Q: What does r²SCAN on r²SCAN+rVV10 geometries give for a surface P atom (bonded to 3 In, and to Si of the adsorbate; 0.4 Å below the adsorbate-free surface's top heavy atom) beside reacted SiH2I2 (split into H2ISi (on In and P) and I (on In)) on InP(110) (clean surface) (adsorbate coverage of 0.68 per nm²) (remark: other products may be lower)?
A: The Bader atomic charge q(P) in the electronic ground state is -1.20 e and the atoms-in-molecules (AIM) charge on P with the core vacancy present and its charge counted is -1.13 e.